Simulation summary

clean GaAs(001)-c(4×4)α surface, reaction Al(CH3)3(g) → Al(CH3)2* + CH3* (dissociative adsorption; Al(CH3)2 goes to the As atom and CH3 to the Ga atom) at the two atoms of one dimer (bare Ga and bare As), at the center dimer of a dimer block, 1.28 nm² supercell by r2SCAN+rVV10 → Al-As bond length of the newly formed bond in the product 2.49 Å, C-Ga bond length of the newly formed bond in the product 1.96 Å